Task: estimate the optB88-vdW//rev-vdW-DF2 result for SiF₂N(CH₃)₂* dissociation to N(CH₃)₂* + SiF₂* over the Ru/Si-terminated CsCl-type RuSi(110) slab (remark: the same calculation in rev-vdW-DF2 missed its lab check).
Answer: intrinsic activation energy of the surface step, from the adsorbed reactant 1.00 eV

Task: estimate the transition-state theory on HSE06-D3(BJ)//r2SCAN+rVV10 result for the reaction Si-H* + BCl3 → Si-BCl2* + HCl (ligand exchange on a hydrogen-ended surface) on Si(111), with one H on each top Si atom (1.15 nm² cell) (remark: not checked against measurements).
Answer: log10 of the reaction rate per free site (s⁻¹) from the gas phase at 1 Torr and 100 °C -14.9, log10 of the reaction rate per free site (s⁻¹) from the gas phase at 1 Torr and 200 °C -11.4, log10 of the reaction rate per free site (s⁻¹) from the gas phase at 1 Torr and 300 °C -9.0, log10 of the reaction rate per free site (s⁻¹) from the gas phase at 1 Torr and 400 °C -7.3, log10 of the rate constant (s⁻¹) for reaction from the adsorbed state at 100 °C -8.2 and log10 of the rate constant (s⁻¹) for reaction from the adsorbed state at 200 °C -3.9

Q: What does scalar-relativistic Hartree-Fock give for an isolated pair of neutral Li and I atoms (lowest electronic state found, relative to the separate atoms) (remark: not checked against measurements)?
A: The pair potential V(r) at r = 0.8 Å is 90.75 eV, the pair potential V(r) at r = 0.9 Å is 59.56 eV, the pair potential V(r) at r = 1 Å is 40.60 eV, the pair potential V(r) at r = 1.1 Å is 28.40 eV, the pair potential V(r) at r = 1.2 Å is 19.95 eV and the pair potential V(r) at r = 1.3 Å is 13.73 eV.

Task: estimate the transition-state theory on optB88-vdW//r2SCAN+rVV10 (no better than guessing on published processes) result for the initial uptake of (1-ethyl-1,4-cyclohexadiene)(ethylbenzene)ruthenium after the inhibitor butanal (100 Pa; a layer with a one-molecule gap in each cell wherever it stays) on Ru(0001) (clean) vs. a-SiO₂ (4.1 OH nm⁻²) (gas-phase precursor at a pressure of 10 Pa) (remark: r2SCAN+rVV10 missed its lab check on sticking probabilities; first steps on ideal surfaces, not a film's selectivity; one patch of a glass that a learned potential made; the reference surface relaxed to a lower form; the slab has a lower form; this approach missed its lab check on selectivity; uptake on Ru(0001) is rough; uptake on SiO2 is rough).
Answer: base-10 logarithm of the uptake rate on Ru(0001) relative to SiO₂ at 150 °C -9.6